Formula  Case  Functional  Remark  Result
amorphous mixed oxide of indium, gallium and zinc in the atomic proportions 1:1:2  O atom (bonded to 2 In and 1 Ga at 1.84 to 2.22 Å), pristine, quenched model 4  r2SCAN with semicore states  such values missed their lab check; a learned potential made the glass  ¹⁷O NMR quadrupolar coupling parameter C_Q 4.13 MHz
amorphous mixed oxide of indium, gallium and zinc in the atomic proportions 4:2:3  O atom (bonded to 3 In and 1 Zn at 2.06 to 2.29 Å), pristine, quenched model 5  r2SCAN meta-GGA  such values missed their lab check; a learned potential made the glass; the sign means little, as η is near 1  ¹⁷O NMR quadrupolar coupling parameter C_Q -2.39 MHz; electric-field-gradient (EFG) asymmetry η 0.91